Q: What does r2SCAN+rVV10 give for the band of the antisymmetric deformation of CH3 bonded to O (6 modes per cell) at the reacting site after the step O-H* + Hf(OMe)4 → O-Hf(OMe)3* + MeOH on α-cristobalite SiO2(101) with a single-silanol density of 4.9 nm⁻² (cell covering 1.6 square nanometres) (remark: not checked against measurements; the product may have lower forms)?
A: The per-cell infrared absorption intensity for light polarized normal to the surface is 8.6 km/mol.

Task: estimate the r2SCAN+rVV10 result for the band of the Si-H stretch of SiH2 bonded to C and Si (2 modes per cell) at the reacting site after the step SiH3CH3(g) → SiH2CH3* + H* (at two bonded surface atoms (bare Si and bare Si)) on otherwise H-covered Si(110) (1.3 nm² cell) (remark: not checked against measurements; this method's intensities are noisy on Si and Ge, and weak ones by twofold or more; the product may have lower forms).
Answer: per-cell infrared absorption intensity for light polarized normal to the surface 3.4 km/mol

Q: What does r2SCAN+rVV10 give for the band of the bend of OH bonded to two Hf (the lower in wavenumber of 2 such; one mode per cell) at the reacting site after the step O-H* + SiMe2(NMe2)2 → O-SiMe2(NMe2)* + HNMe2 on hydroxylated (-111) face of monoclinic-phase HfO2 with singly coordinated OH at 2.3 nm⁻² and bridging OH at 2.3 nm⁻² (cell covering 1.3 square nanometres) (remark: not checked against measurements; the product may have lower forms)?
A: The per-cell infrared absorption intensity for light polarized normal to the surface is 7.7 km/mol.

Q: What does PBEsol give for the band of the Si-O stretch of OH bonded to Si (mixed with the motion of the slab's own bonds; the higher in wavenumber of 2 such; 3 modes per cell) on NH2/OH/NH-terminated amorphous Si2N2O (1.7, 3.4 and 3.4 groups/nm², respectively) (cell covering 1.2 square nanometres) (remark: not checked against measurements; one small patch, and a learned potential made the glass; rough, from few k-points)?
A: The total in-plane IR intensity per cell (both components added) is 490 km/mol.

Task: estimate the r2SCAN+rVV10 result for the band of the N-H stretch of weakly hydrogen-bonded NH bonded to three Ga (6 modes per cell) on GaN(10-10) fully covered with Ga–OH and N–H groups (one adsorbate per top-layer Ga or N) (cell covering 1.0 square nanometres) (remark: not checked against measurements).
Answer: per-cell infrared absorption intensity for light polarized normal to the surface 74 km/mol

Task: estimate the r2SCAN+rVV10 result for the band of the wag of NH2 bonded to two Si (one mode per cell) at the reacting site before the step N-MoF5* + N2H4 → N-MoF4(NHNH2)* + HF (earlier: MoF6 binds at N-H and loses F as HF; one surface proton had also moved) on β-phase Si3N4 (0001) surface with areal densities of 6.0 NH2/nm² and 6.0 NH/nm² (cell covering 1.5 square nanometres) (remark: not checked against measurements).
Answer: per-cell infrared absorption intensity for light polarized normal to the surface 15 km/mol

Q: What does PBEsol give for the band of the Al-N stretch of NH2 bonded to Al (mixed with the motion of the slab's own bonds; one mode per cell) at the reacting site after the step N-H* + Hf(NEtMe)4 → N-Hf(NEtMe)3* + HNEtMe on AlN(10-10) fully covered with Al–NH2 and N–H groups (one adsorbate per top-layer Al or N) (cell covering 0.9 square nanometres) (remark: not checked against measurements; the product may have lower forms)?
A: The per-cell infrared absorption intensity for light polarized normal to the surface is 10 km/mol.

Task: estimate the PBEsol result for the band of the torsion of CH3 bonded to Si (2 modes per cell) at the reacting site after the step Si-H* + SiMe3(NMe2) → Si-SiMe3* + HNMe2 on 4H-SiC(0001), with one H on each top Si atom (1.0 nm² cell) (remark: not checked against measurements; the product may have lower forms; less sure, as it couples to atoms that were held).
Answer: per-cell infrared absorption intensity for light polarized normal to the surface 0.7 km/mol

Q: What does rev-vdW-DF2 give for the band of the symmetric Ru-N stretch of NH2 bonded to two Ru (mixed with the skeletal bend at Ru bonded to N and 9 Ru; one mode per cell) at the reacting site after the step NH3 → NH2* + H* (NH3 dissociates at a bond to H) on bare (0001)-oriented Ru (cell covering 1.0 square nanometres) (remark: not checked against measurements; the product may have lower forms)?
A: The per-cell infrared absorption intensity for light polarized normal to the surface is 0.4 km/mol.